Computed values

Hf3AlC2 MAX phase, (10-10)-oriented surface
functional: r2SCAN
work function: 3.72 eV

YbAu3 (space group Pmmn), (100)-oriented surface
functional: r2SCAN+rVV10
work function: 4.00 eV

Rh3Te4 (space group C2/m), (20-1)-oriented surface
functional: RPBE
work function: 4.48 eV

V3W4Mo4 (space group C2/m), (311)-oriented surface
functional: r2SCAN
work function: 4.72 eV

Zr2Au (space group I4/mmm), (110)-oriented surface
functional: r2SCAN
work function: 3.81 eV

YSi3 (space group I4/mmm), (100) surface
functional: r2SCAN
work function: 4.31 eV

MnPtZn2 (space group Fm-3m), (331)-oriented surface
functional: r2SCAN
work function: 4.32 eV

TiTaMo (space group I4mm), (110)-oriented surface
functional: r2SCAN
work function: 4.65 eV

Sc2OsAl (space group P4/mmm), (102)-oriented surface
functional: r2SCAN+rVV10
work function: 3.71 eV

Sc3ZrO6 (space group P21/m), (10-3)-oriented surface
functional: r2SCAN+rVV10
work function: 3.74 eV

SrIn2As2 (space group P63/mmc), (10-10) surface
functional: r2SCAN
work function: 3.35 eV

Ta2NbC3 (space group Immm), (105)-oriented surface
functional: r2SCAN
work function: 3.67 eV

LaNi2SnSb (space group P4/nmm), (101)-oriented surface, NSP calculation
functional: r2SCAN
work function: 3.21 eV

ZrMnSi (space group Pnma), (112) surface
functional: r2SCAN
work function: 4.13 eV

Fe4Pt (space group I4/m), (121)-oriented surface
functional: r2SCAN
work function: 4.79 eV

LiRhIn2 (space group Fm-3m), (110) surface
functional: r2SCAN
work function: 4.16 eV

Zr5CuIn3 (space group P-62m), (10-10) surface
functional: r2SCAN
work function: 4.43 eV

Zr3NiAs2 (space group Pnma), (001)-oriented surface, NSP calculation
functional: r2SCAN
work function: 4.03 eV

Y2Ir2Ge (space group Immm), (101)-oriented surface
functional: r2SCAN
work function: 3.17 eV

Zr2Ge (space group I4/mcm), (103)-oriented surface
functional: r2SCAN
work function: 3.59 eV

Zr2Ta3Ge4 (space group Pnma), (031)-oriented surface
functional: r2SCAN
work function: 4.42 eV

Ti4CuO2 (space group P-3m1), (10-10) surface
functional: r2SCAN
work function: 3.53 eV

LuTiSb (space group I4/mmm), (001)-oriented surface
functional: r2SCAN
work function: 2.63 eV

Sc3PN (space group Cmcm), (131) surface
functional: r2SCAN+rVV10
work function: 3.15 eV

Ti2Ni3Si (space group P63/mmc), (10-12)-oriented surface, NSP calculation
functional: PBEsol
work function: 3.86 eV

Mg3Ag4In (space group R-3m), (01-15)-oriented surface
functional: r2SCAN
work function: 4.00 eV

Mn2FePb3 (space group Cmmm), (110)-oriented surface
functional: r2SCAN
work function: 4.10 eV

TbPdGe (space group Pnma), (101) surface
functional: r2SCAN
work function: 3.15 eV

HfTiRe (space group Imma), (011)-oriented surface
functional: r2SCAN
work function: 2.80 eV

La3Pd4P4 (space group Immm), (114)-oriented surface
functional: r2SCAN
work function: 3.43 eV

Pd6Au5Bi (space group Immm), (100)-oriented surface
functional: RPBE
work function: 4.80 eV

CaPtGe2 (space group Immm), (105)-oriented surface
functional: r2SCAN
work function: 3.89 eV